First-principles data

a-Te-Sb (42 at.% Sb, balance Te) | r2SCAN+rVV10 (remark: a learned potential made the glass) | density (d): 5.849 g cm⁻³ | Young modulus: 20.2 GPa | CN_avg: 2.62 | mean bond length: 2.890 Å | energy of formation: 0.00285 eV/atom
a-Zn-Sn-In-Ga-O (cation ratio Zn:Sn:In:Ga = 65:15:13:7) | r2SCAN+rVV10 (remark: a learned potential made the glass) | density (d): 6.074 g cm⁻³ | Young modulus: 113 GPa | average coordination number of the cations: 4.76 | mean bond length: 2.027 Å | energy of formation: -1.67 eV/atom
a-IGTO (In:Ga:Sn = 49:34:17) | r2SCAN+rVV10 (remark: a learned potential made the glass) | density (d): 6.345 g cm⁻³ | Young modulus: 113 GPa | average coordination number of the cations: 5.34 | mean bond length: 2.063 Å | energy of formation: -1.85 eV/atom
amorphous Nb37Ga7Te56 oxide | r2SCAN with HSE06's shift (remark: a learned potential made the glass) | calculated optical band gap Eg from the Tauc plot: 3.60 eV | n (λ = 633 nm): 2.163
a-Ta-Sc-Hf-O (cation ratio Ta:Sc:Hf = 42:36:22) | r2SCAN+rVV10 (remark: a learned potential made the glass) | density (d): 7.115 g cm⁻³ | Young modulus: 120 GPa | average coordination number of the cations: 6.04 | mean bond length: 2.058 Å | energy of formation: -3.44 eV/atom
a-Ta-Hf-O (cation ratio Ta:Hf = 68:32) | r2SCAN+rVV10 (remark: a learned potential made the glass) | density (d): 7.803 g cm⁻³ | Young modulus: 96.4 GPa | average coordination number of the cations: 5.86 | mean bond length: 2.011 Å | energy of formation: -3.21 eV/atom
amorphous Hf70Y22Sr8 oxide | r2SCAN with HSE06's shift (remark: a learned potential made the glass) | calculated optical band gap Eg from the Tauc plot: 5.50 eV | n (λ = 633 nm): 2.044
a-Hf-Zr-Y-Si-O (cation ratio Hf:Zr:Y:Si = 54:27:10:9) | r2SCAN+rVV10 (remark: a learned potential made the glass) | density (d): 7.354 g cm⁻³ | Young modulus: 135 GPa | average coordination number of the cations: 6.23 | mean bond length: 2.107 Å | energy of formation: -3.66 eV/atom
a-Al20.4Hf13Zr5.9O45.5N15.2 | r2SCAN with HSE06's shift (remark: a learned potential made the glass) | calculated optical band gap Eg from the Tauc plot: 4.19 eV | n (λ = 633 nm): 2.068
a-Al-Sr-La-Nb-O (cation ratio Al:Sr:La:Nb = 61:17:14:8) | r2SCAN with HSE06's shift (remark: a learned potential made the glass) | calculated optical band gap Eg from the Tauc plot: 4.98 eV | n (λ = 633 nm): 1.761
a-Si21.9Al19.4O29.9N28.7 | r2SCAN with HSE06's shift (remark: a learned potential made the glass) | calculated optical band gap Eg from the Tauc plot: 5.08 eV | n (λ = 633 nm): 1.814
a-Si0.135C0.757N0.108:H (26 at.% H, ρ = 2.795 g/cm³) | r2SCAN+rVV10 (remark: a learned potential made the glass) | Young modulus: 339 GPa | CN_avg: 3.67 | mean bond length: 1.593 Å | energy of formation: 0.197 eV/atom | scalar pressure: 21 GPa